First-principles data

amorphous Si3N4 with 4.3 F and 4.3 NH per nm², etch step (*N)3SiF + HF(g) → (*N)2SiF2 + *NH (HF breaking the Si-N back bond), at the Si that starts bonded to F at 1.58, N at 1.73, N at 1.77 and N at 1.80 Å, whose 1.80 Å bond breaks, 1.16 nm² cell; r²SCAN+rVV10 (remark: its edge-sharing tetrahedra may be unusually reactive; one patch of a glass that a learned potential made; one site of one small amorphous model; the surface is metastable, as it has a lower form); zero-point correction to the reaction energy (from the separated reactants to the product) 0.14 eV
hydroxylated monoclinic HfO2(-111), with 2.3 terminal OH, 2.3 bridging OH and 2.3 H2O per nm², etch step HBr(g) → Br (on 1 Hf) + H (on 1 O) (HBr splitting its H-Br bond, starting over Hf and O), 1.31 nm² cell; r²SCAN+rVV10; zero-point correction to the reaction energy (from the separated reactants to the product) 0.13 eV
hydroxylated monoclinic ZrO2(-111), with 4.5 bridging OH per nm², etch step HBr(g) → Br (on 1 Zr) + H (on 1 O) (HBr splitting its H-Br bond, starting over Zr and O), 1.33 nm² cell; r²SCAN+rVV10; zero-point correction to the reaction energy (from the separated reactants to the product) 0.16 eV
Si(111) with one F bonded to every outermost Si atom, etch step (*Si)3SiF + FNO(g) → (*Si)2SiF2 + *Si(NO) (FNO breaking the Si-Si back bond), periodic surface cell, 1.15 nm² in area; r²SCAN+rVV10 (remark: other bonds change too); zero-point correction to the reaction energy (from the separated reactants to the product) 0.07 eV
otherwise clean Si0.75Ge0.25(001)-2×1, strained to the lattice of Si (−1.0%), reaction Cl* + H* → HCl(g) (recombinative desorption) at neighbouring atoms of two dimers in one row (Ge-Cl and Ge-H), 2.36 nm² cell; r²SCAN+rVV10 (remark: one random arrangement of the alloy); zero-point correction to the reaction energy (to the separated products) -0.06 eV
α-cristobalite SiO2(101) with 4.9 single Si-OH groups per nm², reaction O-Ru(EtCp)* + H2O + H2O → O-Ru(OH)* + EtCpH + H2O (co-reactant's ligand exchange; following O-H* + Ru(EtCp)(dmpd) → O-Ru(EtCp)* + Hdmpd; the grafted Ru is bonded to one O and one OH of the surface; dmpd = 2,4-dimethylpentadienyl), slab model with a 1.63 nm² lateral cell; r²SCAN+rVV10 (remark: other bonds change too); zero-point correction to the reaction energy (from the separated reactants to the separated products) 0.02 eV
clean RuO2(110) surface, etch step HF(g) → F (on 1 Ru) + H (on 1 O) (HF splitting its H-F bond, starting over Ru and O), periodic surface cell, 1.18 nm² in area; r²SCAN+rVV10 (remark: r2SCAN+rVV10's magnetism here may be an artefact); zero-point correction to the reaction energy (from the separated reactants to the product) 0.13 eV
amorphous InGaZnO4 with 6.9 OH per nm², etch step *Ga + *OH + HF(g) + HF(g) → *Ga-F + HF(g) + H2O(g) (HF turning OH into H2O, with a second HF as the proton's relay, with its F going to Ga), 1.16 nm² cell; r²SCAN+rVV10 (remark: one patch of a glass that a learned potential made; the surface is metastable, as it has a lower form); zero-point correction to the reaction energy (from the separated reactants to the separated products) 0.00 eV
chlorine-terminated Ge(001)-2×1 surface, reaction SiCl2(g) + Cl* → SiCl3* (insertion in a surface bond) at a surface Sn atom next to Ge, slab model with a 2.56 nm² lateral cell; r²SCAN+rVV10; zero-point correction to the reaction energy (from the separated reactants to the product) 0.07 eV
Au(111) whose terrace holds 3.4 Cl atoms per nm², etch step *AuCl2 + *Cl → AuCl3(g) (the Au is an adatom, and takes Cl from the terrace), periodic surface cell, 1.16 nm² in area; r²SCAN+rVV10; zero-point correction to the reaction energy (to the separated products) -0.01 eV
OH-covered wurtzite ZnO(0001) with 5.6 bridging OH groups per nm², reaction O-ZnEt* + OH → O-Zn(OH)* + Et (ligand's substitution by a radical; following O-H* + ZnEt2 → O-ZnEt* + C2H6; the grafted Zn is bonded to one O and one OH of the surface), slab model with a 1.08 nm² lateral cell; r²SCAN+rVV10 (remark: the polar slab has an unscreened field); zero-point correction to the reaction energy (from the separated reactants to the separated products) 0.03 eV
amorphous AlN, reaction Al-N + H2 → Al-H + H-N of one molecule with one Al-N bond, at one 2.09 Å bond picked for a low transition state, with the attacked Al bonded to 4 N, and the leaving N to 4 Al at angles of 107°, 107° and 130° to the bond; r²SCAN+rVV10 (remark: a learned potential made the glass; other bonds change too; the molecule falls apart with no barrier); zero-point correction to the reaction energy (from the free gas and the empty glass) 0.25 eV
otherwise clean Ge(001)-2×1, reaction Br* + H* → HBr(g) (recombinative desorption) at the two atoms of one dimer (Ge-Br and Ge-H), 2.56 nm² cell; r²SCAN+rVV10; zero-point correction to the reaction energy (to the separated products) -0.07 eV
Co(0001) whose terrace holds 1.2 Br atoms per nm², etch step *CoBr + *Br → CoBr2(g) (the Co is an adatom, and takes Br from the terrace), periodic surface cell, 0.84 nm² in area; r²SCAN+rVV10 (remark: the open-shell product is less sure); zero-point correction to the reaction energy (to the separated products) -0.02 eV
amorphous Si2N2O, reaction Si-O + NH3 → Si-NH2 + H-O of one molecule with one Si-O bond, at one 1.61 Å bond picked as typical, with the attacked Si bonded to 3 O and 1 N, and the leaving O to 2 Si at an angle of 122° to the bond; r²SCAN+rVV10 (remark: a learned potential made the glass; other bonds change too; the attacked bond doesn't fully break); zero-point correction to the reaction energy (from the free gas and the empty glass) 0.12 eV
adsorbate-free Ru(0001), reaction MoO2Cl2 → MoOCl2* + O* (dissociative adsorption), slab model with a 1.01 nm² lateral cell; r²SCAN+rVV10 (remark: other bonds change too); zero-point correction to the reaction energy (from the separated reactants to the product) 0.01 eV
bare silicon (001) wafer surface, 2×1 reconstructed, reaction PH3(g) → PH2* + H* (dissociative adsorption) at neighbouring atoms of two dimers in one row (bare Ge and bare Ge), slab model with a 2.36 nm² lateral cell; r²SCAN+rVV10 (remark: the path was followed in a higher electronic state); zero-point correction to the reaction energy (from the separated reactants to the product) 0.05 eV
otherwise clean Si(001)-2×1, with one Ga atom just under the site, reaction Cl* + H* → HCl(g) (recombinative desorption) at neighbouring atoms of two dimers in one row (Si-Cl and Si-H), 2.36 nm² cell; r²SCAN+rVV10; zero-point correction to the reaction energy (to the separated products) -0.08 eV
α-AlF3(01-12) at its sixfold site, ligand transfer F* + BCl3 → Cl* + BFCl2, which hands Cl to a top Al atom (originally bonded to 6 F; already with 2 Cl in place of as many F), 1.92 nm² cell; r²SCAN+rVV10 (remark: the product has a lower form); zero-point correction to the reaction energy (from the separated reactants to the separated products) -0.01 eV
W(110) whose terrace holds 0.9 O atoms per nm², etch step *WO + *O → WO2(g) (the W is an adatom, and takes O from the terrace), periodic surface cell, 1.13 nm² in area; r²SCAN+rVV10; zero-point correction to the reaction energy (to the separated products) -0.04 eV
H-covered 2×2 InN(0001) with adsorbed N adatoms, reaction H* + H* → H2(g) (recombinative desorption) at an adatom and the nearest rest atom (N-H and In-H), slab model with a 1.30 nm² lateral cell; r²SCAN+rVV10 (remark: a structure isn't fully relaxed); zero-point correction to the reaction energy (to the separated products) -0.19 eV
clean (111) surface of palladium, etch step CCl4(g) → CCl3 (on 2 Pd) + Cl (on 3 Pd), where the CCl3 is held only through its Cl, with no bond from its C to the surface (CCl4 breaking its C-Cl bond), periodic surface cell, 1.05 nm² in area; r²SCAN+rVV10 (remark: a far lower form of the product probably exists; r2SCAN+rVV10's magnetism here may be an artefact); zero-point correction to the reaction energy (from the separated reactants to the product) -0.02 eV
non-crystalline Zn2SiO4, reaction Si-O + H2O → Si-OH + H-O of one molecule with one Si-O bond, at one typical 1.62 Å bond of the attacked SiO4 unit, leaving O shared by 1 Si and 2 Zn, its other bonds at 120° and 141° to this one; r²SCAN+rVV10 (remark: a learned potential made the glass; other bonds change too; the attacked bond doesn't fully break); zero-point correction to the reaction energy (from the free gas and the empty glass) 0.09 eV
otherwise clean (2×1)-Si(001) with a lone Sb atom right below the active site, reaction Cl* + H* → HCl(g) (recombinative desorption) at the two atoms of one dimer (Si-Cl and Si-H), slab model with a 2.36 nm² lateral cell; r²SCAN+rVV10; zero-point correction to the reaction energy (to the separated products) -0.09 eV
bare bixbyite Y2O3(111) surface, etch step HF(g) → F (on 3 Y) + H (on 1 O) (HF splitting its H-F bond, starting over Y and O), periodic surface cell, 1.94 nm² in area; r²SCAN+rVV10; zero-point correction to the reaction energy (from the separated reactants to the product) 0.07 eV
otherwise H-covered 4H-SiC(000-1) with bilayer steps, reaction Br* + H* → HBr(g) (recombinative desorption) at an atom of a step's edge and the lower terrace's nearest (Si-Br and C-H), 2.62 nm² cell; r²SCAN+rVV10 (remark: other bonds change too); zero-point correction to the reaction energy (to the separated products) -0.19 eV
monolayer h-BN, etch step F2(g) → F (near the surface, with no covalent bond to it) + F (on 1 B) (F2 breaking its F-F bond), simulation box with 1.35 nm² in-plane area; r²SCAN+rVV10 (remark: a structure isn't fully relaxed); zero-point correction to the reaction energy (from the separated reactants to the product) -0.05 eV
amorphous Ta2O5 with 4.7 OH per nm², reaction O-Hf(C5H5)(NMe2)2* + H2O → O-Hf(C5H5)(NMe2)(OH)* + HNMe2 (co-reactant's ligand exchange; following O-H* + HfCp(NMe2)3 → O-Hf(C5H5)(NMe2)2* + HNMe2; the grafted Hf is bonded to one O of the surface), 1.27 nm² cell; r²SCAN+rVV10 (remark: one patch of a glass that a learned potential made; other bonds change too); zero-point correction to the reaction energy (from the separated reactants to the separated products) 0.10 eV
non-crystalline Ta3N5, reaction Ta-N + H2O → Ta-OH + H-N of one molecule with one Ta-N bond, single typical site: bond length 1.91 Å, Ta under attack with 4 N neighbors, departing N with 3 Ta neighbors and angles to the bond of 109° and 133°; r²SCAN+rVV10 (remark: a learned potential made the glass; other bonds change too; the molecule splits at another bond first; the attacked bond doesn't fully break); zero-point correction to the reaction energy (from the free gas and the empty glass) 0.12 eV
amorphous hydrogenated silicon carbonitride (a-SiCN:H) containing 39 at.% hydrogen (Si36N22C28H54 model), reaction Si-H + H2 → Si-H + H2 of one molecule with one Si-H bond, for one reaction site picked to give a low-energy transition state, where H bonded to 1 Si is displaced from Si bonded to 1 H, 2 N and 1 C, breaking a 1.49 Å bond; r²SCAN+rVV10 (remark: the glass is a bond-switching model; an exchange, so it measures only a rearrangement of the glass); zero-point correction to the reaction energy (from the free gas and the empty glass, with the by-product removed to the gas) 0.00 eV
Re(0001) whose terrace holds 3.8 F atoms per nm², etch step *ReO3 + *F → ReO3F(g) (the Re is an adatom, and takes F from the terrace), periodic surface cell, 1.05 nm² in area; r²SCAN+rVV10; zero-point correction to the reaction energy (to the separated products) 0.01 eV
non-crystalline LaAlO3, reaction La-O + HF → La-F + H-O of one molecule with one La-O bond, for cleavage of one typical La–O bond of length 2.5 Å, La center bound to 6 O, departing O bound to 1 Al and 3 La, angles at O of 94°, 98° and 141° to the bond; r²SCAN+rVV10 (remark: a learned potential made the glass; other bonds change too; the molecule falls apart with no barrier); zero-point correction to the reaction energy (from the free gas and the empty glass) 0.12 eV